monoclinic NaHClBr [Cm] by mTASK -> conduction-band effective mass 1.26 m0
orthorhombic TaV₃Nb₂Ru₂ [Fmmm] by r²SCAN -> heat of formation -0.23 eV per atom
hexagonal Li₂Ca₂PAs [P6̄m2] by r2SCAN+D3(BJ) (remark: doubtful: it includes the strain energy of another functional's geometry) -> heat of formation -1.22 eV per atom
rhombohedral LaSc₃O₆ [R3̄] by GGA-PBEsol -> G_VRH 66.28 GPa, aggregate Young's modulus Y (VRH) 171.3 GPa, second-order elastic constant C11 286.8 GPa, second-order elastic constant C12 128.4 GPa, second-order elastic constant C13 66.67 GPa